{"formula": "beta-gallium oxide", "case": "Mn substituting for Ga, octahedrally coordinated Ga site, +1 charge state, spin with 3 unpaired electrons, without carrier scattering, 1e20 cm⁻³ defects, averaged over crystal directions", "xc": "PBEsol (partly with r2SCAN force constants) + T-matrix and Boltzmann transport", "remark": "the same calculation in r2SCAN missed its lab check on dopants that give free carriers; the defect's scattering is probably a little low; leaves out scattering by the defect's spin or reorientation", "lattice thermal conductivity at room temperature with a boundary scattering length of 20 nm [W m⁻¹ K⁻¹]": 5.53, "lattice thermal conductivity at room temperature with a boundary scattering length of 100 nm [W m⁻¹ K⁻¹]": 8.96, "lattice thermal conductivity at room temperature with a boundary scattering length of 1000 nm [W m⁻¹ K⁻¹]": 13.5}